Computed values

PtCuAl2 [#67]; r²SCAN+rVV10; formation energy per atom: -0.65 eV per atom
Hf3Ga2 [#127]; DFT-PBEsol; formation energy per atom: -0.47 eV per atom
Ba4AsS3 [#221], +3.6% equibiaxial strain in (111), other strain components zero; DFT (r2SCAN); density of states within about 0.2 eV of the Fermi energy: 0.597 states/eV per atom; average in-plane stress (σxx + σyy)/2 (tensile > 0): 2.877 GPa
Tl2SeCl4Br2 [#139], +3% equibiaxial strain in (001), other strain components zero; hybrid DFT (HSE06); average electron effective mass: 0.57 mₑ
ordered Mg0.75Hg0.25TiN2 [#1]; DFT-PBEsol; atomic volume: 12.8 Å³/atom
ordered Ba0.5Sr0.5AuSi [#187]; DFT (r2SCAN); density of states within about 0.4 eV of the Fermi energy: 0.556 states/eV per atom
Cu2HgSiO4 [Pmn21], -2.25% uniaxial strain along [010]; MACE-MPA-0 (machine-learned potential); E_strain: 1.073 meV atom⁻¹; uniaxial normal stress (compression negative): -1.250 GPa
C16H11N3 [#2], pressurized to 1 GPa; optB88-vdW; computed min. direct gap: 1.802 eV
YMn2O6 [#162]; DFT-PBEsol (remark: doubtful: two programs disagree under PBEsol); reflectance at 589 nm: 30.34 %; index of refraction at 589 nm: 3.406; extinction coefficient k at 589 nm: 0.383; extinction coefficient k at 193 nm: 1.565
Ba2PtNi3 [#166], +2% [0001] uniaxial strain; PET-OMat-S (machine-learned potential); atomic volume: 19.6 Å³/atom
Sb2SSe2 [C2/m], at 0.5 GPa; mTASK; average electron effective mass: 0.24 mₑ
Pt6GeSi2 [#69], +0.8% isotropic strain within the (001) plane; PET-OMAD-S (machine-learned potential); atomic volume: 15.8 Å³/atom